Simulation summary

We ran HSE06-D3(BJ)//r2SCAN+rVV10 on the etch step (*O)3SiF + H2(g) → (*O)2SiHF + *OH (H2 breaking the Si-O back bond) on amorphous SiO2 surface bearing 4.1 OH per square nanometer (1.45 nm² slab cell, reaction at the Si with starting bonds of 1.58 Å to F and 1.60, 1.61 and 1.63 Å to O, of which the 1.63 Å one is cleaved) (remark: r2SCAN+rVV10 missed its lab check on barriers; one patch of a glass that a learned potential made; one site of one small amorphous model; the reference surface relaxed to a lower form; the surface is metastable, as it has a lower form) and found that its E_act (adsorbed reactants → TS) is 2.39 eV, its saddle-point energy relative to the separated-reactant asymptote is 2.30 eV and its energy barrier for the reverse reaction is 2.27 eV.
We ran rev-vdW-DF2//r2SCAN+rVV10 on the etch step F2(g) → F (on a further Si) + F (on a further Si and a further Si), with the surface's Si-Si parted (the first reaction of F2 near the Si-Si back bond of (*Si)SiF3; once the site has reacted with 2 F2) on Si(100)-(2×1) passivated with one F per dimer atom (two per dimer) (A = 1.18 nm² per surface cell) (remark: r2SCAN+rVV10 missed its lab check on barriers; a lower path may exist; another bond may react more easily; the saddle may be that of another motion) and found that its E(TS) − E(adsorbed state) is 0.13 eV, its saddle-point energy relative to the separated reactants is 0.03 eV, its energy barrier for the back reaction is 5.56 eV and its effective activation energy E_a,eff (largest uphill climb from any state to a later one) is 0.13 eV.